Simulation summary

We ran PBE0-D3(BJ) on gaseous Ru(thd)2 (thd: 2,2,6,6-tetramethyl-3,5-heptanedionato) and found that its energy of the singlet relative to the triplet is 67.2 kJ/mol.

When gaseous Mo(SiH3O)2I2 is calculated with PW6B95-D3(BJ)//ωB97X-D3(BJ) (remark: the singlet is spin-contaminated, so the true gap may be twice this), the energy of the singlet relative to the triplet is 27.3 kJ/mol.

We ran PBE0-D3(BJ) on gaseous IrCl3 and found that its energy of the singlet relative to the triplet is 20.7 kJ/mol.

We ran r²SCAN-D4//ωB97X-D3(BJ) on gaseous RhHCl4 (remark: the singlet is spin-contaminated, so the true gap may be twice this; a species has a lower, rearranged form) and found that its energy of the singlet relative to the triplet is 5.1 kJ/mol.

When gaseous Mo(N(CH3)2)Cl3 is calculated with r²SCAN-D4//ωB97X-D3(BJ) (remark: the singlet is spin-contaminated, so the true gap may be twice this), the energy of the singlet relative to the triplet is 34.4 kJ/mol.

We ran PBE0-D3(BJ)//ωB97X-D3(BJ) on gaseous Ir(C2H5)Cl2 (remark: a species has a lower, rearranged form; strong spin-orbit coupling is left out) and found that its energy of the singlet relative to the triplet is 10.3 kJ/mol.

When gaseous Ir(EtCp)(CO) is calculated with PW6B95-D3(BJ)//ωB97X-D3(BJ) (remark: the singlet is spin-contaminated, so the true gap may be twice this; strong spin-orbit coupling is left out), the energy of the singlet relative to the triplet is 3.1 kJ/mol.

We ran PBE0-D3(BJ)//ωB97X-D3(BJ) on gaseous Ni(acac)Cl (acac: acetylacetonate) (remark: the singlet is spin-contaminated, so the true gap may be twice this) and found that its energy of the singlet relative to the triplet is 38.5 kJ/mol.

We ran PBE0-D3(BJ)//ωB97X-D3(BJ) on gaseous Mo(N(CH3)2)3(SiH3) (remark: a ground state's spin is unsure) and found that its energy of the singlet relative to the triplet is 3.4 kJ/mol.

When gaseous Ni(SiH3)(acac) (acac: acetylacetonate) is calculated with PW6B95-D3(BJ)//ωB97X-D3(BJ) (remark: the singlet is spin-contaminated, so the true gap may be twice this), the energy of the singlet relative to the triplet is 33.3 kJ/mol.

We ran PW6B95-D3(BJ)//ωB97X-D3(BJ) on gaseous Ni(NH2NH)(tmeda)Cl (tmeda: tetramethylethylenediamine) (remark: a ground state's spin is unsure) and found that its energy of the singlet relative to the triplet is 2.8 kJ/mol.

We ran r²SCAN-D4//PBE0-D3(BJ) on gaseous RhHCl2 (remark: a ground state's spin is unsure) and found that its energy of the singlet relative to the triplet is 25.5 kJ/mol.

When gaseous Mo(HCOO)Cl3 is calculated with r²SCAN-D4//ωB97X-D3(BJ) (remark: the singlet is spin-contaminated, so the true gap may be twice this), the energy of the singlet relative to the triplet is 43.4 kJ/mol.

When gaseous WBr4 is calculated with PW6B95-D3(BJ)//ωB97X-D3(BJ) (remark: the singlet is spin-contaminated, so the true gap may be twice this; strong spin-orbit coupling is left out), the energy of the singlet relative to the triplet is 29.7 kJ/mol.

When gaseous Mo(C2H5)Cl3 is calculated with r²SCAN-D4//ωB97X-D3(BJ) (remark: the singlet is spin-contaminated, so the true gap may be twice this), the energy of the singlet relative to the triplet is 52.5 kJ/mol.

We ran PW6B95-D3(BJ)//ωB97X-D3(BJ) on gaseous Mo(SiH3O)(OH)Cl2 (remark: the singlet is spin-contaminated, so the true gap may be twice this) and found that its energy of the singlet relative to the triplet is 31.7 kJ/mol.